DFT results

| Crystal | Space group | Method | Result |
|---|---|---|---|
| CrIr6Ru5 | Cmmm | r2SCAN | Bader volume averaged over Cr sites 9.1 Å³; Bader volume averaged over Ru sites 12.9 Å³; Bader volume averaged over Ir sites 15.3 Å³ |
| Mg4NiAu2 | R-3m | r2SCAN | intraband plasma frequency 5.20 eV; square root of the mean-square Fermi velocity 7.52 ×10⁵ m/s; product of electrical resistivity ρ and carrier mean free path λ 14.5 ×10⁻¹⁶ Ω m²; lowest plasma frequency ωp 4.38 eV; highest plasma frequency ωp in any direction 5.56 eV; ρλ product along the best axis 12.8 ×10⁻¹⁶ Ω m² |
| AmO8P2Sr2 | R-3m | r2SCAN | distance to the convex hull 32 meV per atom; cohesive energy 5.78 eV/atom; theoretical density 6.01 g/cm3; ΔEf with SOC -3.036 eV/atom |
| Ag3FSe | R3 | r2SCAN | formation energy from the elements -0.53 eV/atom |
| BaMgZnGa | R3m | r2SCAN | interband ε2 at 0.5 eV 50; interband ε2 at 0.75 eV 39; interband ε2 at 1 eV 29; interband ε2 at 1.25 eV 20; interband ε2 at 1.5 eV 22; interband ε2 at 2 eV 14 |
| C16H10BrFO | P-1 | r²SCAN+rVV10 shifted to the HSE06 gap | calculated excess of the optical onset over the energy gap 0.02 eV; photon energy hν at the 10 per micron onset of direct absorption 3.03 eV; α at 589 nm (direct transitions only) 0.00 per μm; ideal solar conversion efficiency of a 0.5 micron thick PV cell without phonon-assisted absorption 4.2 % |
| GePt | C2/m | r2SCAN | reflectance at a wavelength of 450 nm 54 %; reflectance at a wavelength of 550 nm 55 %; reflectance at a wavelength of 633 nm 58 %; reflectance at a wavelength of 650 nm 59 % |
| Np3PaRb4S8 | R-3m | HSE06 | calculated bandgap 0.00 eV |